With MS-PBEl, we obtain for Hf2Te (C2/m) (+3% biaxial strain in the (001) plane) a D(E) averaged from about 0.4 eV below to about 0.4 eV above EF of 0.722 states/eV per atom. With DFT (PBEsol), we obtain for TaNb6WC4 (P3m1) (-0.5% biaxial strain in the (0001) plane) a D(E) averaged from about 0.4 eV below to about 0.4 eV above EF of 0.443 states/eV per atom, a ΔE vs. the undeformed cell of 1.097 meV/atom and a mean in-plane normal stress in the tension-positive convention of -2.715 GPa. Calculations on rhombohedral AgCu8In3 (No. 160) with BEEF-vdW yield a D(E) averaged from about 0.4 eV below to about 0.4 eV above EF of 0.367 states/eV per atom. With DFT (PBEsol), we obtain for monoclinic Fe2Pd8Co (No. 12) a D(E) averaged from about 0.4 eV below to about 0.4 eV above EF of 1.012 states/eV per atom, a spin polarization near EF of -51.65 % and a max. atomic spin moment ms of 3.134 μB. With mBEEF, we obtain for orthorhombic ZrRu6Si5 (No. 65) a D(E) averaged from about 0.4 eV below to about 0.4 eV above EF of 0.207 states/eV per atom. Calculations on monoclinic ZrNbIr10 (No. 12) with vdW-DF-cx yield a D(E) averaged from about 0.4 eV below to about 0.4 eV above EF of 0.773 states/eV per atom. Calculations on hexagonal ordered TiSe1.5Te0.5 (No. 187) (with the lattice vectors of Mo2Se3Te) with rev-vdW-DF2 yield a D(E) averaged from about 0.4 eV below to about 0.4 eV above EF of 0.641 states/eV per atom. With DFT (LDA), we obtain for tetragonal Mo10B4AsP (No. 97) (-1% [100] uniaxial strain) a D(E) averaged from about 0.4 eV below to about 0.4 eV above EF of 0.660 states/eV per atom. Calculations on hexagonal neptunium diboride (NpB2) (No. 191) with DFT (PBEsol) yield a D(E) averaged from about 0.4 eV below to about 0.4 eV above EF of 1.021 states/eV per atom, a GH of 213.5 GPa, an E_Hill of 472.7 GPa, an elastic stiffness coefficient c11 of 420.1 GPa, an elastic stiffness coefficient c12 of 67.27 GPa and an elastic stiffness coefficient c13 of 81.46 GPa. With DFT (r2SCAN), we obtain for rhombohedral BaPb3 (No. 166) (+0.75% [0001] uniaxial strain) a D(E) averaged from about 0.4 eV below to about 0.4 eV above EF of 0.478 states/eV per atom and a uniaxial stress σ (positive in tension) of 0.404 GPa. Calculations on tetragonal Sb2CrO2S3 (No. 139) (AFM, alternating (110) planes) with HISS yield a D(E) averaged from about 0.4 eV below to about 0.4 eV above EF of 0.283 states/eV per atom and a max. atomic spin moment ms of 2.830 μB. With HISS, we obtain for triclinic InSbSe4 (No. 2) a D(E) averaged from about 0.4 eV below to about 0.4 eV above EF of 0.268 states/eV per atom. Calculations on MgMn2Pt9 (P4/mmm) with hybrid DFT (HSE06) yield a D(E) averaged from about 0.4 eV below to about 0.4 eV above EF of 0.531 states/eV per atom, a spin polarization near EF of 5.52 % and a max. atomic spin moment ms of 4.350 μB. With DFT (r2SCAN), we obtain for monoclinic Nb2CoAl4 (No. 8) (spin-unpolarized) a D(E) averaged from about 0.4 eV below to about 0.4 eV above EF of 0.557 states/eV per atom and a total energy with respect to the ferromagnetically initialised solution of 239.1 meV per Co atom. Calculations on TiVCr2N4 (Pmmm) with OFR2 (remark: doubtful) yield a D(E) averaged from about 0.4 eV below to about 0.4 eV above EF of 0.415 states/eV per atom, a spin polarization near EF of -35.35 % and a max. atomic spin moment ms of 2.520 μB. With HISS, we obtain for Ti4MoGeSi2 (Cmcm) a D(E) averaged from about 0.4 eV below to about 0.4 eV above EF of 0.473 states/eV per atom.